Simulation summary

compound & space group & method & remark & ω$_{max}$(Γ) [cm^-1] \\
\hline
Al$_4$Ni$_2$CoRh & Amm2, orthorhombic & PET-OMat-S (machine-learned potential) & without LO-TO splitting & 388 \\
NiAg$_2$Ir & I4/mmm, tetragonal & PET-OMat-S (machine-learned potential) & without LO-TO splitting & 211 \\
ZnSc$_2$LaN & P4/mmm, tetragonal & MACE-MPA-0 (machine-learned potential) & without LO-TO splitting & 330 \\
PbAlNi & F-43m, cubic & MACE-MPA-0 (machine-learned potential) & without LO-TO splitting & 202 \\